Task: estimate the r²SCAN result for BaPt₂Pb₂ (space group P2₁/m).
Answer: volumetric mass density 12.00 g cm⁻³, energy above the lowest-energy combination of other phases -44 meV/atom, cohesive energy 4.46 eV atom⁻¹ and density of states at the Fermi level 0.42 per eV per atom

Task: estimate the r²SCAN result for the Zr₃FeN(131) surface (space group Cmcm).
Answer: surface energy γ 1.96 J/m²

Q: What does r2SCAN+rVV10 give for Cu₃VTe₃Se (space group R3m)?
A: The formation enthalpy is -0.34 eV atom⁻¹.

Task: estimate the r2SCAN+rVV10 result for BaErCuS3 (space group Cmcm).
Answer: volumetric mass density 5.74 g cm⁻³ and energy above the lowest-energy combination of other phases -74 meV/atom